Computed values

When ordered Mg0.75Cd0.25Se (space group P-43m) is calculated with Boltzmann equation in r2SCAN+rVV10, the lattice thermal conductivity anisotropy ratio κ_max/κ_min at room temperature (BTE, r2SCAN) is 1.00, the lattice thermal conductivity along the least conductive direction at room temperature (BTE, r2SCAN) is 8.50 W/mK, the mean phonon Γ/ω (r2SCAN+vdW, 300 K) is 0.8 % and the Tr(κL)/3 at room temperature from DFT (r2SCAN) and the Boltzmann transport equation is 8.50 W/mK. When CuVF6 (space group P-1) is calculated with Boltzmann equation in r2SCAN (remark: without scattering by spins), the lattice thermal conductivity anisotropy ratio κ_max/κ_min at room temperature (BTE, r2SCAN) is 2.98, the lattice thermal conductivity along the least conductive direction at room temperature (BTE, r2SCAN) is 2.04 W/mK and the directionally averaged lattice contribution to the thermal conductivity at room temperature (DFT, r2SCAN) is 4.1 W/mK. We ran Boltzmann equation in r2SCAN on AlGeO3 (space group P-31m) and found that its lattice thermal conductivity anisotropy ratio κ_max/κ_min at room temperature (BTE, r2SCAN) is 1.53, its lattice thermal conductivity along the least conductive direction at room temperature (BTE, r2SCAN) is 33.17 W/mK, its mean relative phonon linewidth at room temperature (r2SCAN) is 0.6 % and its Tr(κL)/3 at room temperature from DFT (r2SCAN) and the Boltzmann transport equation is 44.82 W/mK. When V5Se2S6 (space group C2/m) is calculated with Boltzmann equation in r2SCAN (remark: without scattering by spins), the lattice thermal conductivity anisotropy ratio κ_max/κ_min at room temperature (BTE, r2SCAN) is 1.83, the lattice thermal conductivity along the least conductive direction at room temperature (BTE, r2SCAN) is 5.63 W/mK and the directionally averaged lattice contribution to the thermal conductivity at room temperature (DFT, r2SCAN) is 8.41 W/mK. We ran Boltzmann equation in r2SCAN on PtS (space group P4_2/m) and found that its lattice thermal conductivity anisotropy ratio κ_max/κ_min at room temperature (BTE, r2SCAN) is 1.09, its lattice thermal conductivity along the least conductive direction at room temperature (BTE, r2SCAN) is 30.02 W/mK, its mean relative phonon linewidth at room temperature (r2SCAN) is 0.1 % and its Tr(κL)/3 at room temperature from DFT (r2SCAN) and the Boltzmann transport equation is 31.85 W/mK. When Y6IrO12 (space group R-3) is calculated with Boltzmann equation in r2SCAN (remark: without scattering by spins), the lattice thermal conductivity anisotropy ratio κ_max/κ_min at room temperature (BTE, r2SCAN) is 1.26, the lattice thermal conductivity along the least conductive direction at room temperature (BTE, r2SCAN) is 5.06 W/mK and the directionally averaged lattice contribution to the thermal conductivity at room temperature (DFT, r2SCAN) is 5.49 W/mK. We ran Boltzmann equation in r2SCAN+rVV10 on Pd2CuRb2S4 (space group Fmmm) (remark: without scattering by spins) and found that its lattice thermal conductivity anisotropy ratio κ_max/κ_min at room temperature (BTE, r2SCAN) is 4.30, its lattice thermal conductivity along the least conductive direction at room temperature (BTE, r2SCAN) is 0.49 W/mK and its Tr(κL)/3 at room temperature from DFT (r2SCAN) and the Boltzmann transport equation is 1.31 W/mK. We ran Boltzmann equation in r2SCAN+rVV10 on Co2ZnSe4 (space group P3m1) (remark: without scattering by electrons or spins; metallic, and in good metals electrons carry most of the heat; the lattice part leaves out scattering by electrons, so may be too high) and found that its lattice thermal conductivity anisotropy ratio κ_max/κ_min at room temperature (BTE, r2SCAN) is 11.95, its lattice thermal conductivity along the least conductive direction at room temperature (BTE, r2SCAN) is 0.54 W/mK and its Tr(κL)/3 at room temperature from DFT (r2SCAN) and the Boltzmann transport equation is 4.45 W/mK. We ran Boltzmann equation in r2SCAN on Hg3Ca3Sb4 (space group Cmc2_1) (remark: without scattering by electrons; metallic, and in good metals electrons carry most of the heat; the lattice part leaves out scattering by electrons, so may be too high) and found that its lattice thermal conductivity anisotropy ratio κ_max/κ_min at room temperature (BTE, r2SCAN) is 1.58, its lattice thermal conductivity along the least conductive direction at room temperature (BTE, r2SCAN) is 0.25 W/mK and its Tr(κL)/3 at room temperature from DFT (r2SCAN) and the Boltzmann transport equation is 0.31 W/mK. We ran Boltzmann equation in r2SCAN on C-type Gd2O3 (remark: without scattering by spins) and found that its lattice thermal conductivity anisotropy ratio κ_max/κ_min at room temperature (BTE, r2SCAN) is 1.00, its r2SCAN phonon thermal conductivity κph in the direction of poorest heat conduction at room temperature is 9.70 W/mK and its Tr(κL)/3 at room temperature from DFT (r2SCAN) and the Boltzmann transport equation is 9.73 W/mK. When it is measured, the thermal conductivity is 0.1 W/(cm K). We ran Boltzmann equation in r2SCAN on Ca2V2O7 (space group P41212) (temperature: 300) and found that its lattice thermal conductivity anisotropy ratio κ_max/κ_min at room temperature (BTE, r2SCAN) is 1.07, its mean relative phonon linewidth at room temperature (r2SCAN) is 3.8 % and its relative coherence contribution to the lattice thermal conductivity at room temperature (BTE, r2SCAN) is 35.31 %. We ran Boltzmann equation in r2SCAN on MnIr2Se4 (space group C2/m) (remark: without scattering by spins) and found that its lattice thermal conductivity anisotropy ratio κ_max/κ_min at room temperature (BTE, r2SCAN) is 5.52, its lattice thermal conductivity along the least conductive direction at room temperature (BTE, r2SCAN) is 1.45 W/mK and its directionally averaged lattice contribution to the thermal conductivity at room temperature (DFT, r2SCAN) is 5.4 W/mK.